crystal; method; remark; result
cyclo[C(CH2CH3)(SiI2)CHCHCHCH] adsorbed on Ni/Si-terminated NiSi(010) (axes b < a < c); rev-vdW-DF2; some starts fell apart, so it may be short-lived; "C-Si bond length within the adsorbate 1.93 Å; longest Si-I bond length within the adsorbate 2.70 Å"
SiCl2(CH3)2/Cu(111) adsorption system; rev-vdW-DF2; -; "C-Si bond length within the adsorbate 1.85 Å; longest Si-Cl bond length within the adsorbate 2.11 Å"